* the aqueous cleavage of the Al-As bond of Al(OH)2(H2O)-AsH2 (a cluster model of AlAs) by HCl, 3 further explicit waters, etchant at 1 mol/L, its parts already together, an alternative to the lowest path found, a path on which the metal first binds the new group: PBE0-D3(BJ)/SMD//B3LYP-D4 (remark: this method missed its lab check; the metal has fewer neighbors than in many solids, so may react far more easily than its film; the metal may hold too few waters; ωB97M-V's barriers on metals are below measured ones) maximum Gibbs energy rise from the reactants or any minimum to a later transition state at 25 °C 44.9 kJ/mol
* Si(NH2)2(OH)-NHSiH3 + H3PO4 reaction in water (Si–N bond breaking, silicon nitride cluster model), 3 extra explicit H2O, [etchant] = 1 M, associative pathway: LC-ωPBE-D3(BJ)/SMD//B3LYP-D4 (remark: this method missed its lab check; probably overstates the barrier, as another protonated group would leave first; ωB97M-V's Si-N barriers are far below those from measured etch rates) maximum Gibbs energy rise from the reactants or any minimum to a later transition state at 25 °C 49.5 kJ/mol, log10 of the reaction rate per bond in 1/s from the Eyring equation at 25 °C with 1 M etchant 4.1
* Si(NH2)2(OH)-N(SiH3)2 + HO2⁻ (O-O intact) in aqueous solution, Si-N bond cleavage (silicon nitride cluster model), 3 extra explicit H2O, [etchant] = 1 M, associative pathway: r²SCAN-D4/SMD//B3LYP-D4 (remark: this method missed its lab check; ωB97M-V's Si-N barriers are far below those from measured etch rates) maximum Gibbs energy rise from the reactants or any minimum to a later transition state at 25 °C 56.3 kJ/mol, log10 of the reaction rate per bond in 1/s from the Eyring equation at 25 °C with 1 M etchant 2.9
* Si-Ge bond breaking by OH⁻(aq) in SiGe modeled as a SiH(GeH3)(SiH3)-GeH3 cluster, 3 extra explicit H2O, [etchant] = 1 M, associative pathway: ωB97M-V/C-PCM//B3LYP-D4 (remark: this method missed its lab check; ωB97M-V's barriers for Ge and SiGe are far above those from measured etch rates) maximum Gibbs energy rise from the reactants or any minimum to a later transition state at 25 °C 43.3 kJ/mol, log10 of the reaction rate per bond in 1/s from the Eyring equation at 25 °C with 1 M etchant 5.2
* the aqueous oxidation of the Ge-Ge bond of Ge(OGeH3)(GeH3)2-GeH3 (a cluster model of germanium under its native oxide) by HO2⁻, 3 further explicit waters, etchant at 1 mol/L, multistep oxidation: ωB97M-V/SMD//B3LYP-D4 (remark: this method missed its lab check; ωB97M-V's barriers for Ge and SiGe are far above those from measured etch rates) maximum Gibbs energy rise from the reactants or any minimum to a later transition state at 25 °C 80.0 kJ/mol, log10 of the reaction rate per bond in 1/s from the Eyring equation at 25 °C with 1 M etchant -1.2, log_10 of the per-bond second-order Eyring rate constant (M⁻¹ s⁻¹) at 25 °C in the dilute limit -1.2
* hydrolytic cleavage of the Si-O bond in aqueous Si(CH3)(OH)2-OSiH3 (a cluster representing a low-k OSG dielectric), no additional explicit waters, 1 M etchant, associative pathway: PBE0-D3(BJ)/SMD//B3LYP-D4 (remark: this method missed its lab check) maximum Gibbs energy rise from the reactants or any minimum to a later transition state at 25 °C 148.3 kJ/mol, log10 of the reaction rate per bond in 1/s from the Eyring equation for pure water at 25 °C -13.2
* the aqueous cleavage of the Si-Ge bond of SiF3-Ge(SiH3)3 (a cluster model of SiGe) by HF2⁻, 3 further explicit waters, etchant at 1 mol/L, associative path: LC-ωPBE-D3(BJ)/SMD//B3LYP-D4 (remark: this method missed its lab check; the vibrations don't confirm a saddle; ωB97M-V's barriers for Ge and SiGe are far above those from measured etch rates) maximum Gibbs energy rise from the reactants or any minimum to a later transition state at 25 °C 37.0 kJ/mol, log10 of the reaction rate per bond in 1/s from the Eyring equation at 25 °C with 1 M etchant 6.3
* aqueous cleavage of the Si-O bond of Si(OH)3-OAs(OH)2 (a cluster model of arsenic-doped oxide) by H3PO4 with H3O⁺, with 3 extra water molecules treated explicitly, 1 mol L⁻¹ preassembled etchant, via an associative pathway: ωB97M-V/SMD//B3LYP-D4 (remark: this method missed its lab check) maximum Gibbs energy rise from the reactants or any minimum to a later transition state at 25 °C 58.3 kJ/mol, log10 of the per-bond transition state theory rate in s⁻¹ at 25 °C with 1 M preformed etchant complex 2.6
* the aqueous cleavage of the Si-N bond of Si(OH)3-NHSi(NH2)3 (a cluster model of silicon nitride) by H3PO4, 3 further explicit waters, etchant at 1 mol/L, an alternative to the lowest path found, associative path: ωB97M-V/C-PCM//B3LYP-D4 (remark: this method missed its lab check; ωB97M-V's Si-N barriers are far below those from measured etch rates) maximum Gibbs energy rise from the reactants or any minimum to a later transition state at 25 °C 67.8 kJ/mol
* the aqueous cleavage of the Si-Si bond of SiF3-Si(SiH3)2GeH3 (a cluster model of SiGe) by OH⁻, 3 further explicit waters, etchant at 1 mol/L, an alternative to the lowest path found, associative path: PBE0-D3(BJ)/SMD//B3LYP-D4 (remark: this method missed its lab check; rough, as a constrained structure stands in for a saddle) maximum Gibbs energy rise from the reactants or any minimum to a later transition state at 25 °C 41.8 kJ/mol
* the aqueous oxidation of the Si-P bond of SiH2(OH)-PH2 (a cluster model of phosphorus-doped silicon) by H2O2 with NH3, 3 further explicit waters, etchant at 1 mol/L, its parts already together, multistep oxidation: LC-ωPBE-D3(BJ)/SMD//B3LYP-D4 (remark: this method missed its lab check) maximum Gibbs energy rise from the reactants or any minimum to a later transition state at 25 °C 73.5 kJ/mol, log10 of the per-bond transition state theory rate in s⁻¹ at 25 °C with 1 M preformed etchant complex -0.1
* aqueous oxidation of the Si-H bond of Si(GeH3)3-H (a SiGe cluster model) by H2O2 with F⁻, +3 explicit H2O, [preassociated etchant] = 1 M, stepwise oxidation: r²SCAN-D4/SMD//B3LYP-D4 (remark: this method missed its lab check) maximum Gibbs energy rise from the reactants or any minimum to a later transition state at 25 °C 87.9 kJ/mol, log10 of the per-bond transition state theory rate in s⁻¹ at 25 °C with 1 M preformed etchant complex -2.6
* Si–O bond cleavage in SiH2(GeH3)-OH (a cluster model of SiGe) by HF together with H3O⁺ in aqueous solution, with 3 extra water molecules treated explicitly, 1 mol L⁻¹ preassembled etchant, via an associative pathway: r²SCAN-D4/SMD//B3LYP-D4 (remark: this method missed its lab check) maximum Gibbs energy rise from the reactants or any minimum to a later transition state at 25 °C 45.8 kJ/mol, log10 of the per-bond transition state theory rate in s⁻¹ at 25 °C with 1 M preformed etchant complex 4.8
* OH⁻/N(CH3)4⁺ etching of the Ge-H bond of the GeH(SiH3)2-H cluster (model for SiGe) in water, 1 mol dm⁻³ preassociated etchant, 3 further water molecules treated explicitly, direct adduct-free route, not the lowest-lying one located: ωB97M-V/SMD//B3LYP-D4 (remark: this method missed its lab check; ωB97M-V's barriers for Ge and SiGe are far above those from measured etch rates) maximum Gibbs energy rise from the reactants or any minimum to a later transition state at 25 °C 124.9 kJ/mol
* Si cluster model Si(SiH3)2(OH)-H undergoing Si-H oxidation by H2SO5 in water, alternative pathway (not the lowest found), one-step oxidation, +3 explicit H2O, 1 M etchant preassociated: ωB97M-V/SMD//B3LYP-D4 (remark: this method missed its lab check; probably too high, as this functional overestimates saddles with a long O-O bond) maximum Gibbs energy rise from the reactants or any minimum to a later transition state at 25 °C 124.3 kJ/mol
* aqueous Si-Si bond cleavage of Si(OH)2-Si by OH⁻ plus N(CH3)4⁺, ten-atom silicon cage capped with H, edge site, as on the (100) face (cluster model), with 3 extra water molecules treated explicitly, 1 mol L⁻¹ preassembled etchant, via an associative pathway: ωB97M-V/C-PCM//B3LYP-D4 (remark: this method missed its lab check) maximum Gibbs energy rise from the reactants or any minimum to a later transition state at 25 °C 58.4 kJ/mol, log10 of the per-bond transition state theory rate in s⁻¹ at 25 °C with 1 M preformed etchant complex 2.6